Calculated properties

Crystal & Case & Theory & Remark & Result \\
\hline
In-Ga-O in the amorphous phase (In:Ga at. ratio 1:1) & O atom (bonded to 2 In and 1 Ga; 2.54 Å from the defect) at interstitial H (charge -1; as H on metal; nearest metals In at 1.8 Å, In at 2.1 Å, Ga at 2.7 Å, In at 3.2 Å and Ga at 3.4 Å) & HSE06 on r2SCAN geometries & such values missed their lab check; a learned potential made the glass; usually not the lowest form at this charge; includes a lasting rearrangement of the glass & NQCC C_Q for ¹⁷O 4.98 MHz \\
In-Zn-O in the amorphous phase (In:Zn at. ratio 2:1) & O atom (bonded to 3 In and 1 Zn; 3.26 Å from the defect) at interstitial H (charge +1; as a hydroxyl; nearest metals Zn at 2.4 Å, In at 2.8 Å, In at 2.8 Å, In at 2.9 Å and In at 3.2 Å) & r2SCAN & such values missed their lab check; a learned potential made the glass & NQCC C_Q for ¹⁷O -3.23 MHz; quadrupole asymmetry parameter η 0.78 \\